crystal	symmetry	case	method	γ_surf [J/m^2]
AcNiGe	P4/nmm	(001) surface, no spin	r²SCAN+rVV10	0.52